At the PBEsol level, VSi in P213 shows a cell volume per atom of 12.9 A^3/atom.